First-principles data

MgLa2N2 (I4/mmm), (100) face, 9.3 Å thick film by DFT-PBEsol -> E_vac − EF 2.55 eV
RhCu5 (R32), (10-10) face, 5.1 Å thick film by r²SCAN+SOC -> E_vac − EF 4.47 eV
Au5Sn (R32), Ga(Au) defect (next to 9 Au and 3 Sn), 1 out of 20 by TASK (remark: doubtful) -> DOS within ~0.4 eV of EF 0.244 states/eV per atom
CoCu2Al2 (I4/mmm) by DFT (r2SCAN) -> DOS within ~0.4 eV of EF 0.446 states/eV per atom, spin polarization P close to the Fermi level -20.34 %, largest local magnetic moment (spin contribution) 1.849 Bohr magnetons
CoPdNi3 (R3m) by EAM (force field) -> minimum optical phonon frequency ω_min at the Γ point (imaginary modes negative) 63.77 1/cm
AuAgSb (F-43m), (110) surface, 18.2 Å film by r²SCAN+SOC -> DOS within ~0.2 eV of EF 0.383 states/eV per atom
CoNi4Cu3 (P2/m), V(Cu)× defect (next to 2 Co, 3 Cu and 7 Ni), calculated in a cell of 32 atoms by hybrid DFT (HSE06) -> DOS within ~0.4 eV of EF 0.228 states/eV per atom, largest local magnetic moment (spin contribution) 2.196 Bohr magnetons
MnFe4Ni (Amm2), (010) face, 5.7 Å thick film by DFT (LDA) -> DOS within ~0.2 eV of EF 1.374 states/eV per atom, spin polarization P close to the Fermi level -18.54 %, largest local magnetic moment (spin contribution) 3.895 Bohr magnetons
Y2Ni2O5 (P42/m) by DFT-PBEsol (remark: doubtful: two programs disagree under PBEsol) -> orientationally averaged effective hole mass (harmonic average) 7.186 m₀
ordered In0.25Ga0.5Al0.25P (P3m1), V(Al)× defect, relative to the pure elements, supercell of 32 atoms by vdW-DF-C09 (remark: doubtful: it includes the strain energy of another functional's geometry) -> ΔEf 4.43 eV
BeCdSnSiP4 (I-4) by vdW-DF3-opt1 -> energy relative to the composition-weighted average of BeCdSn2P4 and BeCdSi2P4 in their I-4 forms 28.81 meV per atom
Ta2Ru3Si2 (R3m), neutral Si-on-Ru antisite (site 1 of 3), 28-atom cell, from the pure elements by TPSS (remark: doubtful: it includes the strain energy of another functional's geometry) -> ΔEf 3.40 eV
VNi3Se4 (P-43m), Cr(V) defect, 1 out of 4 by PET-OMat-S (machine-learned potential) -> substitutional energy 0.61 eV
Fe5Co (P-3m1), (11-20) surface, 7.9 Å film by hybrid DFT (HSE06) -> calculated energy gap 0.00 eV
CoNi3Ge2Si2 (Amm2), H(i)× defect, calculated in a cell of 32 atoms by DFT (r2SCAN) -> DOS within ~0.4 eV of EF 0.204 states/eV per atom
TaMoSi (P-62m) by hybrid DFT (HSE06) -> DOS within ~0.4 eV of EF 0.273 states/eV per atom
cesium peroxide (CsO) (Cmce), (110) face, 10.6 Å thick film by DFT (LDA) -> ionization energy 1.85 eV
KLaGeS4 (P21), neutral Ge vacancy, 28-atom cell by DFT (r2SCAN) -> average outward displacement of the defect's nearest neighbors -0.372 Å, displacement d_max of the most displaced host atom 1.397 Å
Ba2AuSi (R3m), (11-20) face, 8.9 Å thick film by PET-MAD-S 1.6 (machine-learned potential) -> surface formation energy 0.54 J/m2
Ca3NbVO8 (Cm) by DFT (r2SCAN) (remark: doubtful: the cell and its end members may not have kept one structure) -> energy relative to the composition-weighted average of Ca3V2O8 and Ca3Nb2O8 in their C2/m forms 12.15 meV per atom
rhombohedral Ba2BiTaO6, C(O) defect, 1 out of 18 by DFT-PBEsol -> total spin moment ms of the cell 2 Bohr magnetons, largest local magnetic moment (spin contribution) 1.181 Bohr magnetons
Y8Ru (P-62m), V(Y)× defect (13-fold site), calculated in a cell of 27 atoms by DFT (r2SCAN) -> DOS within ~0.4 eV of EF 1.270 states/eV per atom
α-quartz silica, V(O)× defect, 27-site supercell, μ_O at the O-rich limit by MACE-MPA-0 (machine-learned potential) -> ΔEf 6.00 eV
Ba2VSe4 (P21/m) by vdW-DF2 -> calculated energy gap 0.00 eV